| compound | space group | case | theory | E_ads of CO (HSE06) [eV] |
|---|---|---|---|---|
| SnZrCs₂Te₄ (100) surface | Pbcm, orthorhombic | - | the study of adsorption in HSE06 (starting from r²SCAN+rVV10's structures) | -0.10 |
| WO3 | Pnma | (100) surface | the study of adsorption in HSE06 (starting from r²SCAN's structures) | -0.31 |
| FeAgSe₂ (010) surface | Ibam, orthorhombic | - | the study of adsorption in HSE06 (starting from r²SCAN's structures) | -0.01 |
| NbCs₂I₄F₂ (101) surface | I4/mmm, tetragonal | - | the study of adsorption in HSE06 (starting from r²SCAN+rVV10's structures) | -0.08 |
| HfMg₂Te₄ (010) surface | Cmmm, orthorhombic | slab: large | the study of adsorption in HSE06 (starting from r²SCAN+rVV10's structures) | -0.71 |
| NiSO₄ (011) surface | Cmcm, orthorhombic | slab: large | the study of adsorption in HSE06 (starting from r²SCAN's structures) | -0.61 |
| ThBaAs₂ (101̄4) surface | R3̄m, rhombohedral | slab: large | the study of adsorption in HSE06 (starting from r²SCAN's structures) | -0.46 |
| AgCuSiSe3 | Cc | (010) surface, slab: large | the study of adsorption in HSE06 (starting from r²SCAN's structures) | -0.37 |
| Y4Pt9Al27 | C2/m | (001) surface | the study of adsorption in HSE06 (starting from r²SCAN's structures) | -0.87 |
| Sn₂Ba₃O₇ (001) surface | I4/mmm, tetragonal | - | the study of adsorption in HSE06 (starting from r²SCAN+rVV10's structures) | -0.11 |
| ordered GeSe₀.₇₅S₀.₂₅ (001) surface | P1̄, triclinic | - | the study of adsorption in HSE06 (starting from r²SCAN+rVV10's structures) | 0.00 |
| Sc₂Te₃ (100) surface | Fddd, orthorhombic | - | the study of adsorption in HSE06 (starting from r²SCAN's structures) | -0.61 |
| ReCu₂Cl₆ (0001) surface | P3̄, trigonal | slab: large | the study of adsorption in HSE06 (starting from r²SCAN's structures) | -0.50 |
| PdSm₂BaO₅ (101) surface | P4/mbm, tetragonal | - | the study of adsorption in HSE06 (starting from r²SCAN's structures) | -2.03 |
| KNb8O14 | Pbam | (110) surface | the study of adsorption in HSE06 (starting from r²SCAN's structures) | -0.90 |
| SnPdS (010) surface | Pca2₁, orthorhombic | slab: large | the study of adsorption in HSE06 (starting from r²SCAN+rVV10's structures) | -0.62 |